{"compound": "isolated neutral Zn–Pd diatomic system", "system": "ΔE = E_pair − ΣE_atom, lowest electronic state identified", "method": "scalar-relativistic r²SCAN", "remark": "not checked against measurements", "interaction energy (0.3 Å apart) [eV]": 8662.9, "interaction energy (0.35 Å apart) [eV]": 5810.4, "interaction energy (0.4 Å apart) [eV]": 4033.0, "interaction energy (0.45 Å apart) [eV]": 2906.2, "interaction energy (0.5 Å apart) [eV]": 2103.1, "interaction energy (0.6 Å apart) [eV]": 1096.7}
{"compound": "isolated neutral Na–In diatomic system", "system": "ΔE = E_pair − ΣE_atom, lowest electronic state identified", "method": "scalar-relativistic CCSD(T)", "remark": "not checked against measurements", "interaction energy (0.2 Å apart) [eV]": 9783.6, "interaction energy (0.25 Å apart) [eV]": 6013.6, "interaction energy (0.3 Å apart) [eV]": 3963.1, "interaction energy (0.35 Å apart) [eV]": 2766.0, "interaction energy (0.4 Å apart) [eV]": 1984.7, "interaction energy (0.45 Å apart) [eV]": 1434.2}
{"compound": "isolated neutral Ni–Br diatomic system", "system": "ΔE = E_pair − ΣE_atom, lowest electronic state identified", "method": "scalar-relativistic MP2", "remark": "not checked against measurements", "interaction energy (0.4 Å apart) [eV]": 2998.4, "interaction energy (0.45 Å apart) [eV]": 2134.7, "interaction energy (0.5 Å apart) [eV]": 1563.1, "interaction energy (0.6 Å apart) [eV]": 867.9, "interaction energy (0.7 Å apart) [eV]": 505.3, "interaction energy (0.8 Å apart) [eV]": 290.8}
{"compound": "isolated neutral Ga–Pb diatomic system", "system": "ΔE = E_pair − ΣE_atom, lowest electronic state identified", "method": "scalar-relativistic PBE0", "remark": "not checked against measurements; lacks spin-orbit coupling, which matters here", "interaction energy (1.1 Å apart) [eV]": 134.0, "interaction energy (1.2 Å apart) [eV]": 84.68, "interaction energy (1.3 Å apart) [eV]": 54.06, "interaction energy (1.4 Å apart) [eV]": 34.70, "interaction energy (1.5 Å apart) [eV]": 22.25, "interaction energy (1.6 Å apart) [eV]": 14.12}
{"compound": "isolated neutral O–Cl diatomic system", "system": "ΔE = E_pair − ΣE_atom, lowest electronic state identified", "method": "scalar-relativistic ωB97M-V", "remark": "not checked against measurements", "interaction energy (0.1 Å apart) [eV]": 10139.8, "interaction energy (0.125 Å apart) [eV]": 7123.6, "interaction energy (0.15 Å apart) [eV]": 5267.3, "interaction energy (0.2 Å apart) [eV]": 3142.7, "interaction energy (0.25 Å apart) [eV]": 1991.2, "interaction energy (0.3 Å apart) [eV]": 1317.2}
{"compound": "free pair of neutral platinum atoms", "system": "ΔE = E_pair − ΣE_atom, lowest electronic state identified", "method": "scalar-relativistic Hartree-Fock", "remark": "not checked against measurements; lacks spin-orbit coupling, which matters here", "interaction energy (1.2 Å apart) [eV]": 130.0, "interaction energy (1.3 Å apart) [eV]": 83.69, "interaction energy (1.4 Å apart) [eV]": 53.51, "interaction energy (1.5 Å apart) [eV]": 34.18, "interaction energy (1.6 Å apart) [eV]": 21.53, "interaction energy (1.8 Å apart) [eV]": 7.973}
{"compound": "isolated neutral Cl–Ca diatomic system", "system": "ΔE = E_pair − ΣE_atom, lowest electronic state identified", "method": "scalar-relativistic CCSD(T)", "remark": "not checked against measurements", "interaction energy (1.1 Å apart) [eV]": 57.42, "interaction energy (1.2 Å apart) [eV]": 39.87, "interaction energy (1.3 Å apart) [eV]": 28.11, "interaction energy (1.4 Å apart) [eV]": 19.04, "interaction energy (1.5 Å apart) [eV]": 12.13, "interaction energy (1.6 Å apart) [eV]": 7.116}
{"compound": "isolated neutral Zn–Mo diatomic system", "system": "ΔE = E_pair − ΣE_atom, lowest electronic state identified", "method": "scalar-relativistic ωB97M-V", "remark": "not checked against measurements", "interaction energy (1.3 Å apart) [eV]": 37.19, "interaction energy (1.4 Å apart) [eV]": 24.92, "interaction energy (1.5 Å apart) [eV]": 17.02, "interaction energy (1.6 Å apart) [eV]": 11.68, "interaction energy (1.8 Å apart) [eV]": 5.483, "interaction energy (2 Å apart) [eV]": 2.341}
{"compound": "isolated neutral O–Ti diatomic system", "system": "ΔE = E_pair − ΣE_atom, lowest electronic state identified", "method": "scalar-relativistic PBE0", "remark": "not checked against measurements", "interaction energy (0.125 Å apart) [eV]": 8871.2, "interaction energy (0.15 Å apart) [eV]": 6498.1, "interaction energy (0.2 Å apart) [eV]": 3765.4, "interaction energy (0.25 Å apart) [eV]": 2342.4, "interaction energy (0.3 Å apart) [eV]": 1549.6, "interaction energy (0.35 Å apart) [eV]": 1082.0}
{"compound": "isolated neutral O–Ar diatomic system", "system": "ΔE = E_pair − ΣE_atom, lowest electronic state identified", "method": "scalar-relativistic CCSD(T)", "remark": "not checked against measurements", "interaction energy (0.8 Å apart) [eV]": 74.00, "interaction energy (0.9 Å apart) [eV]": 41.66, "interaction energy (1 Å apart) [eV]": 23.63, "interaction energy (1.1 Å apart) [eV]": 13.58, "interaction energy (1.2 Å apart) [eV]": 8.017, "interaction energy (1.3 Å apart) [eV]": 4.969}
{"compound": "isolated neutral Kr–W diatomic system", "system": "ΔE = E_pair − ΣE_atom, lowest electronic state identified", "method": "scalar-relativistic MP2", "remark": "not checked against measurements; lacks spin-orbit coupling, which matters here", "interaction energy (3 Å apart) [eV]": 0.084, "interaction energy (3.25 Å apart) [eV]": 0.007}
{"compound": "isolated neutral Al–W diatomic system", "system": "ΔE = E_pair − ΣE_atom, lowest electronic state identified", "method": "scalar-relativistic ωB97M-V", "remark": "not checked against measurements; lacks spin-orbit coupling, which matters here", "interaction energy (0.9 Å apart) [eV]": 178.1, "interaction energy (1 Å apart) [eV]": 115.0, "interaction energy (1.1 Å apart) [eV]": 73.98, "interaction energy (1.2 Å apart) [eV]": 47.54, "interaction energy (1.3 Å apart) [eV]": 30.83, "interaction energy (1.4 Å apart) [eV]": 20.21}
{"compound": "isolated neutral Al–Zr diatomic system", "system": "ΔE = E_pair − ΣE_atom, lowest electronic state identified", "method": "scalar-relativistic Hartree-Fock", "remark": "not checked against measurements", "interaction energy (0.2 Å apart) [eV]": 9737.4, "interaction energy (0.25 Å apart) [eV]": 6006.5, "interaction energy (0.3 Å apart) [eV]": 3912.9, "interaction energy (0.35 Å apart) [eV]": 2688.2, "interaction energy (0.4 Å apart) [eV]": 1933.7, "interaction energy (0.45 Å apart) [eV]": 1431.1}
{"compound": "isolated neutral Zn–Cd diatomic system", "system": "ΔE = E_pair − ΣE_atom, lowest electronic state identified", "method": "scalar-relativistic ωB97M-V", "remark": "not checked against measurements", "interaction energy (2.4 Å apart) [eV]": 0.683, "interaction energy (2.6 Å apart) [eV]": 0.321, "interaction energy (2.8 Å apart) [eV]": 0.137, "interaction energy (3 Å apart) [eV]": 0.042}
{"compound": "isolated neutral Se–I diatomic system", "system": "ΔE = E_pair − ΣE_atom, lowest electronic state identified", "method": "scalar-relativistic Hartree-Fock", "remark": "not checked against measurements", "interaction energy (0.7 Å apart) [eV]": 899.8, "interaction energy (0.8 Å apart) [eV]": 549.7, "interaction energy (0.9 Å apart) [eV]": 341.2, "interaction energy (1 Å apart) [eV]": 219.8, "interaction energy (1.1 Å apart) [eV]": 146.3, "interaction energy (1.2 Å apart) [eV]": 99.44}
{"compound": "isolated neutral Sc–Ni diatomic system", "system": "ΔE = E_pair − ΣE_atom, lowest electronic state identified", "method": "scalar-relativistic Hartree-Fock", "remark": "not checked against measurements", "interaction energy (0.2 Å apart) [eV]": 10909.1, "interaction energy (0.25 Å apart) [eV]": 6665.7, "interaction energy (0.3 Å apart) [eV]": 4270.2, "interaction energy (0.35 Å apart) [eV]": 2877.4, "interaction energy (0.4 Å apart) [eV]": 2033.9, "interaction energy (0.45 Å apart) [eV]": 1486.0}
{"compound": "isolated neutral Sc–Cu diatomic system", "system": "ΔE = E_pair − ΣE_atom, lowest electronic state identified", "method": "scalar-relativistic r²SCAN", "remark": "not checked against measurements", "interaction energy (1.8 Å apart) [eV]": 0.217, "interaction energy (2 Å apart) [eV]": -1.141, "interaction energy (2.2 Å apart) [eV]": -1.830}
{"compound": "isolated neutral Ne–Xe diatomic system", "system": "ΔE = E_pair − ΣE_atom, lowest electronic state identified", "method": "scalar-relativistic LDA", "remark": "the same calculation in r2SCAN missed its lab check on noble gases' repulsion below 80 eV", "interaction energy (0.2 Å apart) [eV]": 9608.0, "interaction energy (0.25 Å apart) [eV]": 5919.0, "interaction energy (0.3 Å apart) [eV]": 3926.7, "interaction energy (0.35 Å apart) [eV]": 2740.3, "interaction energy (0.4 Å apart) [eV]": 1953.4, "interaction energy (0.45 Å apart) [eV]": 1412.3}
{"compound": "isolated neutral Se–Rh diatomic system", "system": "ΔE = E_pair − ΣE_atom, lowest electronic state identified", "method": "scalar-relativistic ωB97M-V", "remark": "not checked against measurements", "interaction energy (0.7 Å apart) [eV]": 716.2, "interaction energy (0.8 Å apart) [eV]": 441.7, "interaction energy (0.9 Å apart) [eV]": 276.9, "interaction energy (1 Å apart) [eV]": 172.3, "interaction energy (1.1 Å apart) [eV]": 105.6, "interaction energy (1.2 Å apart) [eV]": 64.35}
{"compound": "isolated neutral C–Sr diatomic system", "system": "ΔE = E_pair − ΣE_atom, lowest electronic state identified", "method": "scalar-relativistic r²SCAN", "remark": "not checked against measurements", "interaction energy (1.5 Å apart) [eV]": 2.691, "interaction energy (1.6 Å apart) [eV]": 1.201, "interaction energy (1.8 Å apart) [eV]": -0.604, "interaction energy (2 Å apart) [eV]": -1.756}
{"compound": "isolated neutral S–W diatomic system", "system": "ΔE = E_pair − ΣE_atom, lowest electronic state identified", "method": "scalar-relativistic CCSD(T)", "remark": "not checked against measurements; lacks spin-orbit coupling, which matters here", "interaction energy (1.5 Å apart) [eV]": 8.267, "interaction energy (1.6 Å apart) [eV]": 2.604}
{"compound": "an isolated pair of neutral Rh and Lu atoms", "system": "lowest electronic state found, relative to the separate atoms", "method": "scalar-relativistic CCSD(T)", "remark": "not checked against measurements; less sure, as one determinant describes the pair poorly", "interaction energy (1.5 Å apart) [eV]": 12.36, "interaction energy (1.6 Å apart) [eV]": 4.966}
{"compound": "isolated neutral Rh–Pt diatomic system", "system": "ΔE = E_pair − ΣE_atom, lowest electronic state identified", "method": "scalar-relativistic r²SCAN", "remark": "not checked against measurements; lacks spin-orbit coupling, which matters here", "interaction energy (1.8 Å apart) [eV]": 1.423, "interaction energy (2 Å apart) [eV]": -2.235, "interaction energy (2.2 Å apart) [eV]": -3.185}
{"compound": "an isolated pair of neutral Al and Pd atoms", "system": "lowest electronic state found, relative to the separate atoms", "method": "scalar-relativistic CCSD(T)", "remark": "not checked against measurements", "interaction energy (0.5 Å apart) [eV]": 1133.5, "interaction energy (0.6 Å apart) [eV]": 645.6, "interaction energy (0.7 Å apart) [eV]": 390.8, "interaction energy (0.8 Å apart) [eV]": 245.4, "interaction energy (0.9 Å apart) [eV]": 155.7, "interaction energy (1 Å apart) [eV]": 97.25}